Calculated properties

When AuScTe3 in P21/m is calculated with r2SCAN+rVV10, the E_form is -0.71 eV per atom. We ran r2SCAN on MnIr2Ga4 in R-3m and found that its calculated Eg is 0.00 eV. We ran r2SCAN+rVV10 on SnMoN in P-3 and found that its E_form is -0.31 eV per atom. When BaGa4O7 in Pmn21 (non-spin-polarized) is calculated with r2SCAN+U, the mass per unit volume is 5.13 g/cc. When Fe3Cu5 in C2/m is calculated with r2SCAN, the mass per unit volume is 8.67 g/cc, the formation energy ΔEcp relative to the most competing phases is 21 meV/atom, the energy of cohesion is 4.16 eV per atom and the DOS at EF is 0.43 per eV per atom. When Nb3Ge5 in C2 is calculated with r2SCAN, the E_form is -0.31 eV per atom. We ran r2SCAN on TiTc3O12 in Im-3m and found that its mass per unit volume is 4.21 g/cc, its formation energy ΔEcp relative to the most competing phases is 143 meV/atom, its energy of cohesion is 5.20 eV per atom and its DOS at EF is 0.16 per eV per atom. We ran r2SCAN+rVV10 on CrFe3As3 in Cc (remark: the magnetic order is undecided) and found that its net magnetic moment μ is 0.00 Bohr magnetons per atom. We ran r2SCAN+DMFT at 600 K, paramagnetic on Ba3IrO6 in R-3 (double counting: following, kelvin: 600) and found that its maximum persistent local magnetic moment along one axis in the paramagnetic state (DMFT) is 1.98 μ_B. When Ag2HfGeO5 in P41 is calculated with r2SCAN, the E_form is -1.88 eV per atom. We ran r2SCAN+rVV10 on MoMnRu6 in P-6m2 and found that its calculated Eg is 0.00 eV. When CsBAsO4F in P213 is calculated with HSEsol, the calculated lowest direct bandgap is 6.80 eV, the mass per unit volume is 4.05 g/cc and the formation energy ΔEcp relative to the most competing phases is -39 meV/atom.